Calculated properties

pair of neutral Cu and Ge atoms in vacuum, lowest electronic state found, spin-unrestricted; scalar-relativistic r2SCAN (remark: spin-contaminated, so the true ground state's may differ); difference between the numbers of majority- and minority-spin electrons at 0.9 Å: 1
pair of neutral Co and Hf atoms in vacuum, lowest electronic state found, spin-unrestricted; scalar-relativistic r2SCAN (remark: spin-contaminated, so the true ground state's may differ); difference between the numbers of majority- and minority-spin electrons at 0.8 Å: 1; difference between the numbers of majority- and minority-spin electrons at 2 Å: 1
pair of neutral Ar and Fe atoms in vacuum, lowest electronic state found, spin-unrestricted; scalar-relativistic r2SCAN; difference between the numbers of majority- and minority-spin electrons at 0.5 Å: 0.00; difference between the numbers of majority- and minority-spin electrons at 0.6 Å: 0.00; difference between the numbers of majority- and minority-spin electrons at 0.7 Å: 0.00; difference between the numbers of majority- and minority-spin electrons at 0.8 Å: 0.00; difference between the numbers of majority- and minority-spin electrons at 0.9 Å: 0.00; difference between the numbers of majority- and minority-spin electrons at 1 Å: 2
pair of neutral Zr and Cd atoms in vacuum, lowest electronic state found, spin-unrestricted; scalar-relativistic PBE0 (remark: unlike r2SCAN's); difference between the numbers of majority- and minority-spin electrons at 0.5 Å: 4
an isolated pair of neutral He and Hf atoms, lowest electronic state found, spin-unrestricted; scalar-relativistic r2SCAN; difference between the numbers of majority- and minority-spin electrons at 0.8 Å: 2; difference between the numbers of majority- and minority-spin electrons at 0.9 Å: 2; difference between the numbers of majority- and minority-spin electrons at 1 Å: 2; difference between the numbers of majority- and minority-spin electrons at 1.1 Å: 2; difference between the numbers of majority- and minority-spin electrons at 1.2 Å: 2; difference between the numbers of majority- and minority-spin electrons at 1.3 Å: 2
pair of neutral Ni and Tc atoms in vacuum, lowest electronic state found, spin-unrestricted; scalar-relativistic LDA (remark: unlike r2SCAN's); difference between the numbers of majority- and minority-spin electrons at 0.6 Å: 1; difference between the numbers of majority- and minority-spin electrons at 0.9 Å: 1; difference between the numbers of majority- and minority-spin electrons at 1 Å: 1; difference between the numbers of majority- and minority-spin electrons at 1.3 Å: 1
pair of neutral Fe and Hg atoms in vacuum, lowest electronic state found, spin-unrestricted; scalar-relativistic LDA (remark: unlike r2SCAN's); difference between the numbers of majority- and minority-spin electrons at 1.3 Å: 2; difference between the numbers of majority- and minority-spin electrons at 1.6 Å: 2
pair of neutral Na and Ge atoms in vacuum, lowest electronic state found, spin-unrestricted; scalar-relativistic Hartree-Fock (remark: unlike r2SCAN's); difference between the numbers of majority- and minority-spin electrons at 0.25 Å: 3; difference between the numbers of majority- and minority-spin electrons at 0.3 Å: 3; difference between the numbers of majority- and minority-spin electrons at 0.7 Å: 3; difference between the numbers of majority- and minority-spin electrons at 0.8 Å: 3; difference between the numbers of majority- and minority-spin electrons at 0.9 Å: 3; difference between the numbers of majority- and minority-spin electrons at 1 Å: 3
pair of neutral Na and Rb atoms in vacuum, lowest electronic state found, spin-unrestricted; scalar-relativistic ωB97M-V (remark: unlike r2SCAN's); difference between the numbers of majority- and minority-spin electrons at 0.3 Å: 2; difference between the numbers of majority- and minority-spin electrons at 0.35 Å: 2; difference between the numbers of majority- and minority-spin electrons at 0.4 Å: 2; difference between the numbers of majority- and minority-spin electrons at 0.45 Å: 2; difference between the numbers of majority- and minority-spin electrons at 0.5 Å: 2; difference between the numbers of majority- and minority-spin electrons at 0.6 Å: 2
an isolated pair of neutral Cl and Ti atoms, lowest electronic state found, spin-unrestricted; scalar-relativistic ωB97M-V (remark: unlike r2SCAN's); difference between the numbers of majority- and minority-spin electrons at 0.8 Å: 3; difference between the numbers of majority- and minority-spin electrons at 1 Å: 3; difference between the numbers of majority- and minority-spin electrons at 1.1 Å: 3; difference between the numbers of majority- and minority-spin electrons at 1.8 Å: 1; difference between the numbers of majority- and minority-spin electrons at 2 Å: 1
pair of neutral Al and Hg atoms in vacuum, lowest electronic state found, spin-unrestricted; scalar-relativistic LDA (remark: unlike r2SCAN's); difference between the numbers of majority- and minority-spin electrons at 1.2 Å: 1
pair of neutral Ti and Y atoms in vacuum, lowest electronic state found, spin-unrestricted; scalar-relativistic MP2 (remark: less sure, as one determinant describes the pair poorly; unlike r2SCAN's); difference between the numbers of majority- and minority-spin electrons at 2 Å: 3; difference between the numbers of majority- and minority-spin electrons at 2.2 Å: 1